We ran r2SCAN+rVV10 on the reaction O-[C5H10F3Si]* + Hf(NMe2)4 → O-Hf(NMe2)3* + [C5H10F3Si]NMe2 (Hf(NMe2)4 = tetrakis(dimethylamido)hafnium) at a full inhibitor layer of (dimethylamino)dimethyl(3,3,3-trifluoropropyl)silane (bound by SiMe2(C2H4CF3)(NMe2) + H* → SiC5H10F3* + C2H7N; 1.7 per nm²), less one molecule per cell, on amorphous HfO2 surface with an OH density of 6.7 nm⁻² (1.19 nm² cell) (remark: not checked against measurements; one patch of a glass that a learned potential made) and found that its energy change of reaction from isolated reactants to adsorbed products is -1.36 eV.
We ran HSE06-D3(BJ)//r2SCAN+rVV10 on the reaction [C6H5O]* + MoCl5 → Cl* + [C6H5O]MoCl4 at a full inhibitor layer of phenol (bound by phenol → C6H5O* + H*; 1.7 per nm²) on amorphous Si3N4 with 4.3 NH2 and 4.3 NH per nm² (1.16 nm² cell) (remark: not checked against measurements; its edge-sharing tetrahedra may be unusually reactive; its electronic state is in doubt; one patch of a glass that a learned potential made; the slab has a lower form) and found that its energy change of reaction from isolated reactants to adsorbed products is -1.01 eV.
We ran optB88-vdW//r2SCAN+rVV10 on the reaction HfCp2Me2 → C12H15Hf* + H* (by C-H scission; HfCp2Me2 = bis(cyclopentadienyl)dimethylhafnium) at a full inhibitor layer of butanethiol (bound by BuSH → C4H9S* + ½ H2; 5.7 per nm²), less one molecule per cell, on bare Ru(0001) surface (1.57 nm² cell) (remark: not checked against measurements; the inhibitors move aside, over an unknown barrier) and found that its energy change of reaction from isolated reactants to adsorbed products is 0.58 eV.
We ran optB88-vdW//r2SCAN+rVV10 on the reaction [C3H7O]* + MoO2Cl2 → Cl* + [C3H7O]MoO2Cl at a full inhibitor layer of isopropanol (bound by iPrOH → C3H7O* + ½ H2; 5.0 per nm²), less one molecule per cell, on bare TiN(100) (1.78 nm² cell) (remark: not checked against measurements; in the adsorbed product the ligand only bridges to the surface) and found that its energy change of reaction from isolated reactants to adsorbed products is -1.06 eV.
When the reaction MoCl5 → MoCl4(Cl)* + Cl* (in which the surface's Si-Cl bond parts, with what it took from the surface in brackets) on (101) surface of α-cristobalite SiO2 with an areal chlorine density of 4.9 nm⁻² (1.63 nm² cell) is calculated with HSE06-D3(BJ)//r2SCAN+rVV10 with a CCSD(T) cluster correction (remark: not checked against measurements), the energy change of reaction from isolated reactants to adsorbed products is -0.51 eV.
We ran HSE06-D3(BJ)//r2SCAN+rVV10 on the reaction O-H* + MoF6 → O-MoF5* + HF (with that O pulled off the surface in the product's settled form) on hydroxylated hexagonal La2O3(0001) (10.0 OH/nm²) (1.20 nm² cell) (remark: not checked against measurements; the slab has a lower form; the surface has many forms, and lower ones may exist) and found that its E(separated products) − E(separated reactants) is -2.71 eV and its net reaction energy with reactants and products at infinite separation and the surface annealed is -2.81 eV.
When the reaction [C6H6N]* + Hf(NMe2)4 → NMe2* + [C6H6N]Hf(NMe2)3 (Hf(NMe2)4 = tetrakis(dimethylamido)hafnium) at a full inhibitor layer of aniline (bound by aniline → C6H6N* + ½ H2; 3.9 per nm²) on bare Cu(100) (1.01 nm² cell) is calculated with r2SCAN+rVV10 (remark: not checked against measurements; a surface atom is drawn up, over an unknown barrier), the energy change of reaction from isolated reactants to adsorbed products is 1.04 eV.
When the reaction Hf(NMe2)4 → Hf(NMe2)3* + NMe2* (Hf(NMe2)4 = tetrakis(dimethylamido)hafnium) at a full inhibitor layer of (3-aminopropyl)triethoxysilane (bound by APTES → SiC7H18NO2* + C2H5O*; 1.3 per nm²) on bare W(110) (1.48 nm² cell) is calculated with r2SCAN+rVV10 (remark: not checked against measurements; a product has no bond to the surface, and might desorb; the reference layer relaxed to a lower form), the energy change of reaction from isolated reactants to adsorbed products is 0.70 eV.
When the reaction MoCl5 → MoCl4* + Cl* (opening one of the surface's Si-Si bonds) on silicon (100) surface, 2×1 dimer reconstruction, with one chlorine atom on each dimer atom (1.18 nm² cell) is calculated with rev-vdW-DF2//r2SCAN+rVV10 (remark: not checked against measurements; the path runs on past a lower product), the energy change of reaction from isolated reactants to adsorbed products is 0.86 eV.
When the reaction MoOCl4 → MoOCl3* + Cl* (opening one of the surface's Si-Ge bonds) on Si0.5Ge0.5(100) with OH on each dimer's Si and H on its Ge, on alternate sides of the row (1.22 nm² cell) is calculated with HSE06-D3(BJ)//r2SCAN+rVV10 (remark: not checked against measurements; one random arrangement of the alloy), the energy change of reaction from isolated reactants to adsorbed products is -1.85 eV.
We ran HSE06-D3(BJ)//r2SCAN+rVV10 on the reaction MoCl5 → MoCl4* + Cl* at a full inhibitor layer of pyridine (bound by pyridine → C5H4N* + H*; 2.0 per nm²) on model native oxide of Mo: a-MoO3, 4.1 OH nm⁻² (1.46 nm² cell) (remark: not checked against measurements; a surface atom is drawn up, over an unknown barrier; its electronic state is in doubt; may be too low, as electrons probably enter the slab's coarsely sampled conduction band; one patch of a glass that a learned potential made) and found that its energy change of reaction from isolated reactants to adsorbed products is -2.11 eV.
When the reaction Mo(CO)6 → Mo(CO)5* + CO* at a full inhibitor layer of acetic acid (bound by AcOH → C2H3O* + O* + ½ H2; 3.9 per nm²) on bare Mo(110) (1.54 nm² cell) is calculated with rev-vdW-DF2//r2SCAN+rVV10 (remark: not checked against measurements; other bonds change too), the energy change of reaction from isolated reactants to adsorbed products is -0.85 eV.
When the reaction Ru(EtCp)2 → Ru(EtCp)* + EtCp* (Ru(EtCp)2 = bis(ethylcyclopentadienyl)ruthenium) on amorphous Al2O3 with 7.2 F per nm² (1.11 nm² cell) is calculated with rev-vdW-DF2//r2SCAN+rVV10 (remark: not checked against measurements; one patch of a glass that a learned potential made; the slab has a lower form), the energy change of reaction from isolated reactants to adsorbed products is 2.03 eV.
We ran r2SCAN+rVV10 on the reaction Ru(EtCp)* + H2 → RuH* + EtCpH on AlN(0001), with NH2 on three in four of the top Al atoms and NH3 on the rest, carrying the product of N-H* + Ru(EtCp)(NC4H4) → N-Ru(EtCp)* + pyrrole (1.00 nm² cell) (remark: not checked against measurements; the polar slab has an unscreened field; the precursor's own reaction is doubtful) and found that its energy change of reaction from isolated reactants to adsorbed products is 0.98 eV, its E(separated products) − E(separated reactants) is 3.27 eV and its by-product desorption energy is 2.30 eV.
We ran r2SCAN+rVV10 on the reaction Ta(NMe2)5 → C10H29N5Ta* + H* (by C-H scission; Ta(NMe2)5 = pentakis(dimethylamido)tantalum) on non-crystalline RuO2 skin on Ru(0001) carrying 3.8 OH groups per nm² (native oxide of ruthenium, modelled) (1.57 nm² cell) (remark: not checked against measurements; one patch of a glass that a learned potential made; other bonds change too) and found that its energy change of reaction from isolated reactants to adsorbed products is -1.88 eV.